formula & system & functional & remark & magnetic moment of the Co solute [μB] \\
\hline
Co at the Σ7 (0001) twist grain boundary in hcp Ru & substituting for Ru, 2.26 solute atoms per nm² & LDA & the functionals differ on the solute's moment & 0.00 \\